Calculated properties

Task: estimate the DFT-PBEsol result for VMo9As8 [P4/m, #83].
Answer: shear modulus 90 GPa and E-modulus 228 GPa

Task: estimate the DFT-r2SCAN result for Hf3TaOs2N [Fd-3m].
Answer: shear modulus 126 GPa and E-modulus 322 GPa

Q: What does DFT-r2SCAN give for ordered Ga0.5Al0.5N [F-43m, #216]?
A: The shear modulus is 121 GPa and the E-modulus is 303 GPa.

Q: What does DFT-r2SCAN give for SrCuRhS3 [P-31m, #162]?
A: The shear modulus is 42 GPa and the E-modulus is 110 GPa.

Task: estimate the r²SCAN+U result for LiGdMg2Mo6O16 [P3m1, #156].
Answer: shear modulus 46 GPa and E-modulus 123 GPa

Task: estimate the DFT-r2SCAN result for WNiPt [P2_1/m, #11].
Answer: shear modulus 103 GPa and E-modulus 276 GPa

Task: estimate the DFT-r2SCAN result for V17S32 [P-1, #2].
Answer: shear modulus 29 GPa and E-modulus 71 GPa

Task: estimate the r²SCAN+U result for Na4Mn11O24 [C2/m].
Answer: shear modulus 35 GPa and E-modulus 90 GPa

Q: What does DFT-r2SCAN give for Mg2RhB6 [Pbam, #55]?
A: The shear modulus is 143 GPa and the E-modulus is 344 GPa.

Q: What does DFT-r2SCAN give for PdIn2 [Pm-3m, #221]?
A: The shear modulus is 26 GPa and the E-modulus is 70 GPa.

Task: estimate the DFT-r2SCAN result for Pd3Al5 [R-3m, #166].
Answer: shear modulus 48 GPa and E-modulus 129 GPa

Q: What does DFT-r2SCAN give for Ta5Zn [Cmmm]?
A: The shear modulus is 82 GPa and the E-modulus is 215 GPa.